Computed values

- wurtzite AlN, defect pair of a hafnium atom occupying an aluminum lattice site and a hafnium atom occupying an aluminum lattice site (HfAl–HfAl), charge -1, spin 1/2, about Cs symmetry, nucleus: N with 2 Al at 1.77 to 1.83 Å and 2 Hf at 2.09 Å, 2.09 Å from the atom with the most spin: PBEsol on HSE06 geometries isotropic part of the nitrogen-14 hyperfine tensor -0.13 MHz, ¹⁴N anisotropic hyperfine constant b (A∥ = a + 2b) 1.73 MHz, Voronoi spin population of the atom 0.049 electrons